compound  space group  system  measured  functional  remark  surface energy [J/m2]
NiPdGe2  Pmc2_1, orthorhombic  (010) surface plane, slab thickness = 6.0 Å  -  DFT-PBE  doubtful: it includes the strain energy of another functional's geometry  1.35
fcc indium metal  -  (001) surface plane, slab thickness = 9.2 Å  In (I4/mmm): mean surface energy 0.63 J/m² (generally measured just below the melting point)  PET-OMAD-S (machine-learned potential)  -  0.45
YCu2  Imma  (100) surface, 6.4 Å film  -  MACE-MPA-0 (machine-learned potential)  -  1.17
altaite (lead monotelluride)  -  (110) surface plane, slab thickness = 11.5 Å  -  DFT-PBE  doubtful: it includes the strain energy of another functional's geometry  0.33
CuCo  C2/m, monoclinic  (100) surface plane, slab thickness = 16.5 Å  -  PET-OMat-S (machine-learned potential)  -  1.63
TiCs2Cl3Br3  R3m, rhombohedral  (11-20) surface plane, slab thickness = 3.7 Å  -  DFT-PBEsol  -  0.11
RuNiSi2  P21  (001) surface, 4.6 Å film  -  PET-OMat-S+D3(BJ) (machine-learned potential)  -  2.53
MoNb2CN2  P-6m2, hexagonal  (11-20) surface plane, slab thickness = 8.9 Å  -  MACE-MPA-0 (machine-learned potential)  -  2.15